DFT results

formula & space group & theory & shortest Cr–Cl distance [Å] & shortest Hg–Cl distance [Å] & shortest K–Cl distance [Å] \\
\hline
CrHgKCl6 & P-31c, #163 & r2SCAN+U+rVV10 & 2.36 & 2.67 & 3.07 \\